With PET-MAD-S 1.6 (machine-learned potential), we obtain for PbZn3SSe3 [No. 25] (uniaxial strain ∥ [010]: +1.5%) a volume of 25.2 Å³ per atom.

With PET-OMat-S (machine-learned potential), we obtain for NbCo4Al5 [No. 123] a formation energy of -0.55 eV per atom.

With r²SCAN, we obtain for HfVSb [No. 139] (+0.5% isotropic strain within the (110) plane) a density of states within about 0.2 eV of the Fermi level of 0.515 states/eV per atom, an energy relative to the unstrained cell of 1.023 meV/atom and a mean in-plane stress, positive in tension of 1.668 GPa.

With r²SCAN, we obtain for Co7NiGe4 [No. 12] a density of states within about 0.4 eV of the Fermi level of 0.774 states/eV per atom, a spin polarisation near the Fermi level of -38.12 % and a largest spin moment on one atom of 1.631 μB.

Calculations on NaClF [No. 139] (-1.6% isotropic strain within the (110) plane) with mBEEF yield a hole mass (harmonic mean over directions) of 1.896 m_e.

With r²SCAN, we obtain for ScInSn [No. 63] a volume of 23.3 Å³ per atom.

With PBEsol, we obtain for BiNbO4 [C2/c] (+1.5% biaxial strain in the (010) plane, other dimensions held) an energy relative to the unstrained cell of 6.175 meV/atom and a mean in-plane stress, positive in tension of 5.156 GPa.

With WC, we obtain for AgCu7 [Fm-3m] a formation energy of 0.07 eV per atom.

With MACE-MPA-0 (machine-learned potential), we obtain for PbHfSiO5 [No. 15] (-1.5% isotropic strain within the (100) plane) a volume of 13.8 Å³ per atom.

With PBEsol, we obtain for In2BP2As [No. 8] a density of states within about 0.2 eV of the Fermi level of 0.038 states/eV per atom.

Calculations on Ir3Ni3Ge2Si2 [No. 8] with r²SCAN yield a volume of 14.0 Å³ per atom.

Calculations on Co3Zn2Ga [No. 164] with r²SCAN yield a density of states within about 0.2 eV of the Fermi level of 0.606 states/eV per atom.

Calculations on NiAgCu6 [No. 25] (+1% isotropic strain within the (010) plane) with PBEsol+DMFT yield a largest lasting moment of a d shell in the paramagnet of 0.187 μB, a largest instantaneous moment of a d shell of 0.983 μB and a mass enhancement of the quasiparticles of 1.330.

Calculations on CrWPt6 [No. 187] with LDA yield a density of states within about 0.2 eV of the Fermi level of 1.103 states/eV per atom, a spin polarisation near the Fermi level of 31.67 % and a largest spin moment on one atom of 2.638 μB.

With SOGGA11-X, we obtain for Al4SnSiTe2 [I-4] (-1% biaxial strain in the (001) plane) a computed band gap of 3.04 eV.

With HSE06, we obtain for Cu3AsS4 [P-43m] (+2% biaxial strain in the (111) plane, other dimensions held) a density of states within about 0.2 eV of the Fermi level of 0.117 states/eV per atom.

With PBEsol, we obtain for NbMoCo [No. 156] a net magnetic moment of 0.16 μB per atom.

With BLYP+D3, we obtain for In3AlSb4 [Cm] a volume of 35.5 Å³ per atom.

Calculations on MnBeZn2S4 [No. 121] (same cell size and shape as MgBeZn2S4) with r²SCAN yield an onset of strong absorption (10 per μm) of 3.974 eV, a reflectance at 589 nm of 18.15 %, a refractive index at 589 nm of 2.484, an extinction coefficient at 589 nm of 0.000, a refractive index at 193 nm of 2.629 and an extinction coefficient at 193 nm of 1.502.

With B3PW91, we obtain for B2PN [P-6m2] (Pmm2 order with 0% unlike pairs) a computed band gap of 1.11 eV.

Calculations on Mn2CuGe [No. 123] (90° spin-spiral state) with PBEsol yield a computed band gap of 0.00 eV.

With LDA, we obtain for Mn2Ga2Si [No. 164] (ferromagnetic order) a density of states within about 0.4 eV of the Fermi level of 0.752 states/eV per atom, a spin polarisation near the Fermi level of -0.02 % and a largest spin moment on one atom of 1.588 μB.

With HSE06, we obtain for CsSrP [P4/nmm] a formation energy of -0.79 eV per atom.

With HSE06, we obtain for silicon disulfide (SiS2) [No. 227] a computed band gap of 0.00 eV.

With HSE06, we obtain for Lu2ZnNi2 [No. 71] (under uniaxial strain of -4.5% in the [100] direction, other dimensions fixed) a density of states within about 0.2 eV of the Fermi level of 0.478 states/eV per atom, an energy relative to the unstrained cell of 19.30 meV/atom and a uniaxial stress, positive in tension of -8.098 GPa.

Calculations on EuCa6 [No. 148] (+1.2% isotropic strain within the (0001) plane) with PBEsol yield a volume of 40.7 Å³ per atom.

Calculations on Zr2Ru3PtSi2Ge [No. 38] with HSEsol (remark: doubtful: the average over energy may be far from the value at the Fermi level itself, and can even change the other way) yield a density of states within about 0.2 eV of the Fermi level of 0.391 states/eV per atom.

Calculations on Sb7GaP2As6 [No. 25] (same cell size and shape as In7GaP2As6) with r²SCAN yield a mean distance to the nearest neighbour of 2.633 Å and a mean distance from the Sb site to its 4 nearest neighbours of 2.779 Å.

Calculations on Y3ScO6 [No. 146] with MS1 (remark: doubtful: it includes the strain energy of another functional's geometry) yield a formation energy of -3.71 eV per atom.

With PBEsol, we obtain for zinc selenide (ZnSe) [No. 186] a lowest optical phonon at the zone centre (negative if imaginary) of 20.90 cm⁻¹.

With PBEsol, we obtain for MnFe4Co2Pd [No. 123] a density of states within about 0.4 eV of the Fermi level of 1.067 states/eV per atom, a spin polarisation near the Fermi level of -25.75 %, a highest zone-centre vibration of the computed cell of 325.2 cm⁻¹, a largest spin moment on one atom of 2.745 μB and an energy relative to the I4/mmm order of 7.550 meV/atom.

With GFN1-xTB (tight binding), we obtain for InAl5P6 [No. 21] (-2.25% isotropic strain within the (001) plane) a volume of 21.8 Å³ per atom.